dangling bond of As3≡Ga• type near the GaAs(110)/HfO2 interface, lower GaAs (110) face against HfO2, interface 2, 0.9 Å into GaAs
functional: HSE06 hybrid DFT
remark: one site in one model; this method failed its lab check on Si and SiC
ε(0/-1) − E_VBM, a-HfO2: 4.25 eV
thermodynamic transition level (0/-1), energy below the conduction band minimum of amorphous HfO2: 1.31 eV